Simulation summary

- Ge2As2Se5 in P-3m1: HSE06 calculated E_gap 0.71 eV
- Mo5GaGe2 in I4/mcm: r2SCAN volumetric mass density 9.60 g cm⁻³, signed distance to the hull of all other phases (positive above) 30 meV per atom, atomization energy per atom 4.99 eV/atom, Fermi-level density of states 0.59 per eV per atom
- MgPtTe in F-43m: r2SCAN+rVV10 volumetric mass density 9.08 g cm⁻³, atomization energy per atom 4.19 eV/atom, Fermi-level density of states 0.135 per eV per atom
- LiInSi2As4 in I-4: HSE06 calculated E_gap 1.73 eV
- Sc2OsIr in Fm-3m: r2SCAN E_f -0.77 eV/atom
- tetragonal BiOBr in P4/nmm: a calculation of effective masses (r2SCAN on HSE06+D3's structure, without spin-orbit coupling) mh* along the lightest direction 0.75 m₀, highest hole effective mass in any crystal direction 4.26 m₀, splitting between the top two valence bands at the VBM 0.47 eV, minimum interband spacing to the next-higher band over near-edge electron states 0.49 eV, minimum VB1–VB2 splitting over states near the VBM 0.10 eV
- PbNbS2 in P63/mmc: PBEsol mean linear thermal expansion coefficient at room temperature (full QHA, PBEsol) 9.6 10⁻⁶/K, PBEsol thermal expansion mode cancellation ratio −α_neg/α_pos at room temperature 0.0 %
- Mg2Ag2In in R3m: PBEsol magnetization M 0.00 μB/atom
- CsHf(OH)5 in P-1: r2SCAN volume 12.0 Å³/atom
- CaHSeI in Pnma: r2SCAN+rVV10 max. Brillouin FOM (n⁷p²/ρv) 623.8 10⁻⁹ m² s/kg, pressure coefficient of the mean refractive index 37.57 10⁻³ per GPa, largest stress-optical coefficient 19 per TPa, maximum acousto-optical figure of merit n⁶p²/(ρv³) for longitudinal sound waves 70.2 10⁻¹⁵ s³/kg
- K3Sb in P63/mmc: optB86b-vdW volumetric mass density 2.38 g cm⁻³; vs expt.: density = 2.35 g/cm³ (hexagonal, calculated density)
- Pb2MgWO6 in R3: HSE06 calculated E_gap 3.46 eV
- RbGeH3 in P2_1/m: G0W0 with spin-orbit coupling calculated E_gap 4.46 eV
- Li2CaF4 in I4/mmm, compare: mixture: LDA against the same mixture formation energy with respect to competing phases (LDA) 29 meV per atom
- HgCdGeTe4 in I-4: r2SCAN+rVV10 ε(0) 15.5
- LaTiO3F in Pnma: r2SCAN volume 13.4 Å³/atom